Computed values

[CuI(H2O)3](aq), distorted tetrahedral, singlet | B3LYP-D4/C-PCM with no outer waters | d(O–H) of the most positively charged hydrogen: 0.970 Å | ZPE correction: 186.1 kJ/mol | ligancy of Cu: 4
[Pd(OH)2(H2O)2](aq), square planar, singlet | B3LYP-D4/C-PCM with no outer waters | d(O–H) of the most positively charged hydrogen: 0.973 Å | ZPE correction: 199.0 kJ/mol | ligancy of Pd: 4
[Ru(HS)(H2O)5]²⁺ complex in water, octahedral, doublet; ligand, in any protonation state: sulfide | B3LYP-D4/C-PCM with no outer waters | d(O–H) of the most positively charged hydrogen: 0.974 Å | ZPE correction: 362.6 kJ/mol | ligancy of Ru: 6
[Cu(C5H7NO4)(H2O)3](aq), square pyramidal, doublet, ligand bound by 1 amine N and 1 carboxyl O; ligand, in any protonation state: L-glutamate | B3LYP-D4/C-PCM with no outer waters | d(O–H) of the most positively charged hydrogen: 0.971 Å | ZPE correction: 538.7 kJ/mol | ligancy of Cu: 5